According to r²SCAN, an O atom (bonded to 3 In and 1 Ga; 2.63 Å from the defect) at interstitial H (charge +1; as a hydroxyl; nearest metals Ga at 2.5 Å, Ga at 2.6 Å, Ga at 2.6 Å, In at 2.8 Å and In at 2.9 Å) in amorphous indium-gallium oxide (2:1 In:Ga) (remark: such values missed their lab check; a learned potential made the glass) has a ¹⁷O NMR quadrupolar coupling parameter C_Q of -1.68 MHz and a quadrupolar asymmetry parameter η_Q of 0.75.

According to HSE06-D3(BJ)//r2SCAN+rVV10, the reaction BH3(g) → BH2* + H* (dissociative adsorption) at the two atoms of one dimer (bare Si and bare Si) on bare Si(001)-2×1 surface with one Ga atom occupying the closest equivalent top-layer position that has no bond to the site (2.36 nm² cell) (remark: r2SCAN+rVV10 missed its lab check on barriers) has a ΔE‡ (from the adsorbed state) of 0.08 eV, a transition-state energy relative to the separated reactants of -2.07 eV and a reverse barrier height E_b,rev of 0.02 eV.

At the scalar-relativistic r2SCAN level, a single gas-phase pair of neutral Ti and Xe atoms (lowest electronic state found, classical scattering by the repulsive part of the potential, by centre-of-mass energy) (remark: not checked against measurements) shows a σ_MT(E = 100 eV) of 4.98 Å², a σ_MT(E = 300 eV) of 2.97 Å², a σ_MT(E = 1000 eV) of 1.49 Å² and a σ_MT(E = 3000 eV) of 0.762 Å².

At the B3LYP-D4/C-PCM with no outer waters level, VOF2(HF)2(H2O)⁺ (aq) (distorted octahedral, singlet) shows a fluorine–hydrogen bond length for the most positive hydrogen of 0.947 Å, a ZPE correction of 145.6 kJ mol⁻¹ and a vanadium coordination number (CN) of 6.

At the optB88-vdW//r2SCAN+rVV10 level, an inhibitor layer of thiophene (bound by thiophene → C4H4S*) on bare W(110) surface (1.48 nm² cell) (remark: r2SCAN+rVV10 missed its lab check on layers' densities and losses) shows a differential reaction energy per molecule between coverages of 0 and 0.7 nm⁻² of -3.91 eV, a differential reaction energy per molecule between coverages of 0.7 and 1.3 nm⁻² of -3.73 eV, a differential reaction energy per molecule between coverages of 1.3 and 2 nm⁻² of -3.90 eV, a differential reaction energy per molecule between coverages of 2 and 2.7 nm⁻² of -2.87 eV and a differential reaction energy per molecule between coverages of 2.7 and 3.4 nm⁻² of -0.48 eV.

According to harmonic transition-state theory on rev-vdW-DF2, the reaction Ir(EtCp)(cod)* → Ir(cod)* + (EtCp)* on Ir(211) (cod: 1,5-cyclooctadiene) (remark: this method missed its lab check on barriers) has a log10(k_f/s⁻¹) at 200 °C of 8.0, a log10(k_f/s⁻¹) at 300 °C of 9.0, a log10(k_f/s⁻¹) at 400 °C of 9.7, a log10 k_b (s⁻¹ per site, unit coverages) at 300 °C of -7.1 and a base-10 logarithm of the reactive sticking coefficient at 300 °C of 0.0.

At the PBEsol level, Ga-doped layered hexagonal Al0.75Sc0.25N (8.33% of cation sites, layers held flat) (clamped to the wurtzite phase's (0001) plane at +2% biaxial strain, one quasi-random Al32Sc12Ga4N48 cell) (remark: the same calculation in HSE06 missed its lab check) shows a calculated electronic band gap (counting any defect levels) of 1.7 eV.

According to LC-ωPBE-D3(BJ)/SMD//B3LYP-D4, the Si–N bond-breaking reaction between H3PO4 and SiF3-NHSiH3 (silicon nitride in the cluster approximation) under aqueous conditions (3 further explicit waters, etchant at 1 mol/L, associative path) (remark: this method missed its lab check; ωB97M-V's Si-N barriers are far below those from measured etch rates) has a largest free energy barrier at 25 °C measured from the reactants or any preceding minimum of 47.2 kJ mol⁻¹ and a decadic logarithm of the Eyring–Polanyi rate per bond in s⁻¹ at 25 °C with etchant at 1 mol dm⁻³ of 4.5.

According to r²SCAN, an O atom (bonded to 2 In and 1 Zn; 2.56 Å from the defect) at an O vacancy (charge 0; the missing O was bonded to 1 In, 1 Ga and 1 Zn; nearest metals Ga at 1.4 Å, Zn at 1.8 Å, In at 2.2 Å, Zn at 3.0 Å and In at 3.5 Å) in amorphous InGaZnO4 of low density (5.24 g/cm³) (remark: not checked against measurements; a learned potential made the glass; with the core hole its sign may differ) has an O 1s binding energy shift in the initial-state approximation, relative to the O mean in the pristine film of 0.15 eV and a change in the atom's initial-state O 1s binding energy on introducing the defect of 0.14 eV.

According to PBE0-D3(BJ), gaseous TaF4(SH) has a d_min(Ta-F), central atom to ligand of 1.845 Å, a maximum centre–ligand Ta–F bond distance of 1.874 Å, a central-atom-to-ligand Ta-S distance of 2.363 Å, an IAO partial charge of the central Ta atom of 2.02 e and a QTAIM charge on the central Ta of 3.04 e.

At the LAK + Boltzmann transport with a constant mean free path level, beta-NbPd3 in Pmmn (r2SCAN structure, axes c < a < b) (remark: the same calculation in r2SCAN missed its lab check; so anisotropic that a polycrystal's value can lie far from the mean) shows an apparent carrier concentration from the magnitude of the mean Hall coefficient at 295 K of 3.74 ×10²² cm⁻³ and a μ_H/λ at 295 K (mean free path λ in nm) of 0.847 cm²/(V s).

According to r2SCAN+rVV10//rev-vdW-DF2, H2O* + I* → HI* + OH* on NiAl(110) (Al/Ni termination) (remark: the same calculation in rev-vdW-DF2 missed its lab check) has an activation barrier from reactants adsorbed at infinite separation of 1.45 eV.

At the ωB97M-V/SMD//B3LYP-D4 level, the second intermediate in the aqueous cleavage of the Si-O bond of Si(OH)3-OAl(OH)2(H2O) (a cluster model of a silicate of Al) by HF (3 further explicit waters, etchant at 1 mol/L, associative path; at this point: adduct) shows a Si–O(leaving group) Wiberg bond index of 0.78, an intrinsic atomic orbital (IAO) charge on the Si center of 1.92 e, a leaving-oxygen IAO charge of -1.07 e and a Wiberg bond index of the newly formed Si–F bond of 0.48.

At the ωB97M-V//ωB97X-D3(BJ) level, the gas-phase dissociation MoCl3⁺ → MoCl2⁺ + Cl (remark: not checked against measurements) shows a fragmentation energy at 0 K of 3.52 eV.

At the PBEsol ΔSCF on r2SCAN geometries level, the Te_O defect in alpha-quartz silica in No. 154 (charge 0, atom: Si with 3 O at 1.61 to 1.62 Å and 1 Te at 2.40 Å, 2.4 Å from the defect) (remark: such values missed their lab check; the frozen core may make Si's shifts 10 to 20% too large) shows a ΔE_B(Si 2p) relative to the perfect crystal of -0.67 eV.

According to r2SCAN on r2SCAN+rVV10 geometries, one Ar atom in amorphous SiN:H network in which H makes up 20% of the atoms (Si44N62H26 cell) (at one cell's lowest site, centred 2.19 Å from the nearest atom of the undisturbed glass, closest contact Ar to H 2.46 Å) (remark: not checked against measurements; the glass is a bond-switching model) has a solution energy (relative to the free gas, negative if bound) of 0.48 eV.